At the LDA level, Ca₂OSe (space group No. 129) shows a volume of 19 A^3/atom.